Simulation summary

Q: What does r2SCAN+rVV10 give for the band of the rock of CH3 bonded to N (the 2nd highest in wavenumber of 4 such; one mode per cell) at the reacting site after the step N-H* + SiMe3(NMe2) → N-SiMe2(NMe2)* + CH4 on β-Si₃N₄(0001) functionalized with NH₂ at 6.0/nm² and NH at 6.0/nm² (1.5 nm² per periodic cell) (remark: such values missed their lab check in r2SCAN+rVV10; the product may have lower forms)?
A: The harmonic normal-mode frequency is 1164 cm⁻¹ and the harmonic frequency with H replaced by D is 932 cm⁻¹.

Q: What does LAK on r2SCAN geometries give for P-4m2 Si₃Ge with 1.9×10²⁰ In atoms/cm³ occupying 1.56% of the Ge positions (ordered alloy, neutral dopants in a periodic supercell, undoped r2SCAN lattice parameters, without SOC) (remark: the same calculation in HSE06 missed its lab check)?
A: The m_opt (pristine host, rigid-band model, equal hole density) is 0.328 m₀ and the unscreened plasma energy of the undoped host in the rigid-band approximation at the same hole concentration is 0.890 eV.

Q: What does PBEsol ΔSCF on r2SCAN+rVV10 geometries give for an O atom (in a molecule with no bond to the surface; bonded to C and Si; one of 4 alike) of intact adsorbed Si(OEt)4 on amorphous SiO2 with 4.1 Si-CH3 per nm² (coverage 0.69 per nm²) (remark: not checked against measurements; one small patch, and a learned potential made the glass)?
A: The shift in oxygen 1s binding energy from that of oxygen bonded to carbon and silicon in tetraethoxysilane vapour is -0.85 eV.

Task: estimate the r2SCAN+rVV10 result for polar orthorhombic (Pca21) Hf0.5Zr0.5O2 with Al on 18.8% of the cation sites and compensating vacancies on 4.69% of the O sites (stress-free, one quasi-random Hf13Zr13Al6O61 cell).
Answer: average transverse effective charge Z*T of Al 3.21 e, average transverse effective charge Z*T of Hf 5.07 e, average transverse effective charge Z*T of Zr 5.20 e and average transverse effective charge Z*T of O -2.50 e

Task: estimate the transition-state theory on r2SCAN+rVV10 result for one Cl2 molecule in BPSG oxide with atomic ratios B/Si = 3/14 and P/Si = 2/14 (simulation cell Si₂₈B₆P₄O₇₅) (at the bottleneck of one simulation cell, in a ring of 11 Si, 2 B, 1 P and 14 O atoms, centered 1.82 Å from the nearest atom of the unperturbed glass, shortest contact Cl–O 2.68 Å) (remark: not checked against measurements; the glass is a bond-switching model; may hold only below about 10^5 Pa; uncertain by an order of magnitude or more; a real film may be far more permeable).
Answer: log10 of that cell's dilute-gas permeability in mol/(m s Pa) at 25 °C -34.1

Q: What does r2SCAN give for InAs:Ge (F-43m, N_Ge = 5.6×10²⁰ cm⁻³, 3.12% of As sites) (without spin-orbit coupling, r2SCAN+rVV10 cell size and shape kept as before doping, periodically spaced neutral dopants) (remark: the same calculation in HSE06 missed its lab check)?
A: The rigid-band blue shift of the absorption edge of the undoped host at the same hole density is 0.396 eV, the m_opt (pristine host, rigid-band model, equal hole density) is 0.473 m₀ and the unscreened plasma energy of the undoped host in the rigid-band approximation at the same hole concentration is 1.27 eV.

Task: estimate the r2SCAN with half a core hole result for an O atom (neighbours In at 2.07 Å (which has 5 O), In at 2.12 Å (6 O), In at 2.14 Å (6 O)) in amorphous In-Ga-Zn-O (In:Ga:Zn = 4:2:3) (pristine, quenched model 3, 1 eV broadening, energies calibrated against the measured ZnO peak) (remark: not checked against measurements; a learned potential made the glass).
Answer: O K-edge σ_abs at peak 1 of 3 1.04 Mb, O K-edge XAS peak cross-section (peak 2 of 3) 0.71 Mb and maximum cross-section of the 3rd of 3 peaks in the O K-edge absorption spectrum 0.72 Mb

Q: What does HSE06 give for Zn on Si's site in Si2N2O (Cmc21) (charge -1, spin 1/2, about C1 symmetry, nucleus: N with 2 Si at 1.73 Å and 1 Zn at 2.03 Å, with the most spin)?
A: The a_iso(¹⁴N) is 25.3 MHz, the ¹⁴N anisotropic hyperfine constant b (A∥ = a + 2b) is 37.0 MHz, the ¹⁴N quadrupole coupling constant e²qQ/h is 4.92 MHz, the EFG asymmetry parameter η is 0.47, the site spin magnetisation (Voronoi-cell integration) is 0.788 electrons and the site-projected net spin of s character (PAW sphere) is 0.019 electrons.

Q: What does PBEsol ΔSCF on r2SCAN+rVV10 geometries give for a surface Ta atom (bonded to 5 N and H, and to C of the adsorbate; 0.7 Å below the adsorbate-free surface's top heavy atom) beside intact adsorbed SiMe3(NHSiMe3) on distorted cubic TaN(100) without adsorbates (surface concentration Γ = 0.65 nm⁻²) (remark: its lab check passed, but had no case like this; the thin slab distorts; the surface is metastable, as it has a lower form; the slab is probably too thin, so it may be 0.4 eV off; its calibration, in a metal, may not carry over; at best metastable, as a reacted form is lower)?
A: The Fermi-referenced Ta 4f7/2 XPS binding energy calibrated to a single measured peak is 23.71 eV.

Task: estimate the binary-encounter-Bethe (BEB) theory on Hartree-Fock orbitals with an ωB97M-V threshold result for gaseous Hf(NMe2)2(OH) (name: bis(dimethylamido)(hydroxo)hafnium) (remark: not checked against measurements; Hartree-Fock's electronic state may differ from DFT's).
Answer: total electron-impact ionization cross section Q_ion(8 eV) 0.687 Å², total electron-impact ionization cross section Q_ion(10 eV) 1.42 Å², total electron-impact ionization cross section Q_ion(12 eV) 2.39 Å², total electron-impact ionization cross section Q_ion(15 eV) 4.30 Å², total electron-impact ionization cross section Q_ion(20 eV) 8.69 Å² and total electron-impact ionization cross section Q_ion(30 eV) 15.3 Å²

Task: estimate the HSE06 + transition-state theory with a kT/h prefactor result for V_O defect in the interface region of a-HfO₂ on a-InGa₃Zn₂O₈ (0.7 Å into the amorphous InGa3Zn2O8 from interface 1, total charge 0, reaction: the O vacancy + H2 → 2 H on its cations) (remark: one path at one site in one model; an end point may not be fully relaxed; may include a change elsewhere in the stack; the products have a lower arrangement; not checked against measurements).
Answer: decadic logarithm of the ZPVE-corrected rate constant of the reverse reaction in s⁻¹ at 125 °C 8.6 and decadic logarithm of the ZPVE-corrected rate constant of the reverse reaction in s⁻¹ at 400 °C 10.6

Task: estimate the ωB97M-V//r2SCAN+rVV10 result for the etch step *Zr + *OH + HF(g) → *Zr-F + H2O(g) (HF turning OH into H2O; once the site has reacted with 1 HF) on ZrO₂(001) (monoclinic phase, bare surface) (1.07 nm² slab cell) (remark: not checked against measurements; a barrierless path may exist; a lower path may exist; the surface is metastable, as it has a lower form).
Answer: ΔE‡ relative to the adsorbed state 0.70 eV, transition-state energy relative to the separated reactants -0.14 eV and backward barrier from the adsorbed product state 0.88 eV

Q: What does RPBE on r2SCAN geometries give for Co in solid solution in tungsten carbide WC (P6̄m2) (chemical potentials bounded by the elemental phases or spontaneous vacancy formation, competing compounds not considered) (remark: the same calculation in r2SCAN missed its lab check)?
A: The activation energy for W-vacancy-mediated diffusion at equilibrium under W-rich conditions, referenced to the most stable site is 9.10 eV, the equilibrium activation energy Q for diffusion via C vacancies in the W-rich limit, measured from its lowest-energy site is 6.81 eV, the equilibrium activation energy Q for diffusion via W vacancies in the C-rich limit, measured from its lowest-energy site is 8.69 eV and the activation energy for C-vacancy-mediated diffusion at equilibrium under C-rich conditions, referenced to the most stable site is 8.02 eV.

Task: estimate the r2SCAN result for copper diffusing by the vacancy mechanism in molybdenum carbide MoC (P6̄m2) (substituting for Mo, as a complex with a vacant Mo site) (remark: not checked against measurements).
Answer: impurity–vacancy binding energy (positive if attractive) 0.55 eV

Q: What does optB88-vdW//rev-vdW-DF2 give for the reaction Mo((CH3)3CN)2(CH3NCH2)(N(CH3)2)* → Mo((CH3)3CN)2(N(CH3)2)* + CH3NCH2* on Mo(111) (remark: the same calculation in rev-vdW-DF2 missed its lab check; the barrier may be too low, as DFT didn't follow the whole path)?
A: The activation energy from the adsorbed reactant is 0.16 eV.

Task: estimate the DLPNO-CCSD(T)/CBS//B3LYP-D4 plus ωB97M-V/SMD solvation result for the reaction of [In(OH)₃(NH₂)]⁻ with H₂O in water to give [In(OH)₄]⁻ and NH₃ (1 M in pure H2O, no dissociation, no explicit solvent waters) (remark: checked against only a few measurements).
Answer: reaction Gibbs energy ΔrG at 25 °C -46.1 kJ/mol

Task: estimate the PBEsol result for Cu segregant at the N-terminated Rh(111)/TiN(111) coincidence interface (1 solute per 1.00 nm², 16:13 surface unit cell match, twist angle 13.9°, TiN strain -0.4% and -0.4%) (remark: the same calculation in r2SCAN missed its lab check; an idealized interface, with no sites tried inside the TiN).
Answer: ΔW_sep per solute atom (Rice-Wang), solute on the Rh fracture surface, negative for embrittlement 0.04 eV

Q: What does r2SCAN+rVV10 give for a SrRuO₃/t-BaTiO₃ (P4mm)/SrRuO₃ (001) junction with RuO₂-terminated electrodes at zero bias (short circuit) (13 cation planes thick, ending in BaO, cubic perovskite SrRuO3 strained to fit the film, abrupt single-domain model, planes counted from the interface that the polarization points away from) (remark: not checked against measurements)?
A: The layer-averaged cation Bader charge (cation layer 7) is 1.56 e, the layer-averaged cation Bader charge (cation layer 8) is 2.31 e, the layer-averaged cation Bader charge (cation layer 9) is 1.56 e, the layer-averaged cation Bader charge (cation layer 10) is 2.31 e, the layer-averaged cation Bader charge (cation layer 11) is 1.56 e and the layer-averaged cation Bader charge (cation layer 12) is 2.29 e.

Q: What does optB88-vdW//rev-vdW-DF2 give for CH₂CHC* → CHCHC* + H* on the Si-terminated (101̄1) surface of hexagonal MoSi₂ (remark: the same calculation in rev-vdW-DF2 missed its lab check)?
A: The activation energy from the adsorbed reactant is 0.68 eV.

Q: What does r2SCAN+rVV10 give for one Ar atom in FSG (SiOF) with 7 at.% F (modeled as Si₃₆F₈O₆₈) (diffusion bottleneck in one simulation cell, ring of 8 Si + 8 O, center 1.76 Å from the nearest unperturbed host atom, closest contact d(Ar–F) = 2.62 Å) (remark: not checked against measurements; the glass is a bond-switching model)?
A: The bottleneck energy of the easiest permeation path through the glass, relative to the permeant in vacuum is 0.94 eV, the bottleneck energy of the easiest diffusion path through the glass, relative to the most stable site is 1.20 eV and the ZPE correction to the activation energy of permeation is 0.02 eV.

Task: estimate the DD-PBE0 on HSE06 geometries result for Nᵢ–Nᵢ in m-HfO₂ (charge -1, spin 1/2, about Ci symmetry, nucleus: Hf with 7 O at 2.09 to 2.35 Å and 2 N at 2.12 to 2.82 Å, 2.12 Å from the atom with the most spin, mean of 2 alike) (remark: hardly checked against measurements for such a metal; the orbital term is left out, and may be large; the isotropic part lacks core polarization).
Answer: A_iso(¹⁷⁷Hf) 106 MHz and axial part (A∥ − A_iso)/2 of the ¹⁷⁷Hf hyperfine tensor 11.1 MHz

Q: What does rev-vdW-DF2//r2SCAN+rVV10 give for the reaction N-AlEt2* + N2H4 → N-AlEt(NHNH2)* + C2H6 (co-reactant's ligand exchange; following N-H* + AlEt3 → N-AlEt2* + C2H6; the grafted Al is bonded to one N and one NH2 of the surface) on AlN(101̄0) with Al-NH₂ and N-H surface groups, one on each top Al and N atom (in-plane supercell area 0.93 nm²) (remark: not checked against measurements)?
A: The E_ads before reaction (negative = bound) is -0.49 eV, the energy change on going from the separated reactants to the separated products is -1.01 eV, the energy of reaction from isolated reactants to isolated products, at the best site identified is -1.25 eV, the energy change from separated reactants to products still adsorbed on the surface is -1.16 eV and the ΔE_des of the gaseous product is 0.15 eV.

Task: estimate the r2SCAN+rVV10 result for EtI adsorbed on bare β-Mo2N(001) (coverage 0.69 per nm², intact) (remark: the surface is metastable, as it has a lower form; at best metastable, as a reacted form is lower in r2SCAN+rVV10).
Answer: surface distortion energy 0.16 eV, adsorbate distortion energy 0.13 eV, interaction energy of the strained adsorbate and surface in the distortion/interaction analysis -1.56 eV and nonlocal correlation contribution to the adsorption energy (dispersion) -0.43 eV

Q: What does r2SCAN give for a Zn atom (with a share of the trapped electrons; neighbours O at 1.98, 2.01 and 2.04 Å; nearest metal Ga at 2.82 Å; 1.65 Å from the defect) at an O vacancy (charge 0; the missing O was bonded to 2 Ga and 1 Zn; nearest metals Ga at 1.6 Å, Zn at 1.6 Å, Ga at 1.7 Å, Zn at 3.1 Å and In at 3.3 Å) in amorphous InGaZnO4 (remark: not checked against measurements; a learned potential made the glass; with the core hole its sign may differ)?
A: The initial-state ΔBE(Zn 1s) vs. the Zn mean in the defect-free film is 0.93 eV and the Zn 1s BE shift (initial state only, same atom, defective minus pristine) is 0.88 eV.

Task: estimate the r2SCAN+rVV10 result for the reaction Ge-H* + SiH3Me → Ge-SiH2Me* + H2 (SiH3Me = methylsilane) on H-terminated Ge(100)-(2×1), one H per surface dimer atom (in-plane cell area 1.28 nm²) (remark: other bonds change too).
Answer: final-state (FS) bond length of the new Si–Ge bond 2.39 angstrom

Q: What does PBEsol give for interstitial O in Au (Fm-3m) (in the lowest form on its migration path) (remark: this method missed its lab check)?
A: The defect relaxation volume is 13.9 Å^3.

Q: What does PBE0-D3(BJ)//ωB97X-D3(BJ) give for the gas-phase dissociative electron attachment e⁻ + BF(NH3) → B(NH3) + F⁻ (remark: not checked against measurements)?
A: The thermochemical threshold Eth(0 K) is 3.79 eV.

Task: estimate the PBEsol ΔSCF on r2SCAN+rVV10 geometries result for a Ta atom (in Cl4Ta; bonded to 4 Cl, and to O and 2 Ir of the surface) of reacted TaCl5 (split into Cl4Ta (on Ir and O) and Cl (on Ir)) on Ir(111), with a quarter layer of O in fcc hollows (2×2) (coverage 0.98 per nm²) (remark: not checked against measurements; other products may be lower; less sure for a transition metal in a compound).
Answer: Ta 4f7/2 BE shift from Ta with 5 bonded Cl neighbors in TaCl₅ vapor (WF of the adsorbate-free surface added) -3.47 eV

Task: estimate the RPBE//rev-vdW-DF2 result for SiF₃N(CH₃)₂* → SiF₂N(CH₃)₂* + F* on Ni/Si-terminated NiSi(111) (remark: the saddle is mainly another motion than the bond's breaking; the reactant is unbound in this method, so this means little).
Answer: activation energy from the adsorbed reactant 0.69 eV

Q: What does r2SCAN+rVV10 give for H2O2 adsorbed on bare TiN(111), ending in Ti (coverage 1.08 per nm², reacted: split into 2 × OH (on Ti), 1 O-O bond opened) (remark: the slab's magnetism is unchecked; the slab's magnetism is probably much exaggerated)?
A: The nonlocal correlation contribution to the adsorption energy (dispersion) is -0.23 eV.

Task: estimate the r2SCAN result for Cu_N in tantalum nitride Ta₄N₅ (I4/m) (lowest-energy inequivalent site).
Answer: Cu Bader charge 0.04 e, Cu site moment, m(Cu) 0.0 μB, defect relaxation volume 2.6 Å^3, shortest copper-nitrogen distance 2.26 angstrom and shortest copper-tantalum distance 2.62 angstrom

Task: estimate the r2SCAN+rVV10 result for the removal of one surface atom as SiF(g) on 4H-SiC(0001), with one H on each top Si atom, after adsorbing 3.1 HF per nm² (0.98 nm² slab cell) (remark: not checked against measurements; a rebuilt layer, which a real surface needn't reach; an upper bound; on the hexagonally stacked one of this polytype's two terraces).
Answer: energy required for removal at the least strongly held site found, any ligands being taken from the surface 9.30 eV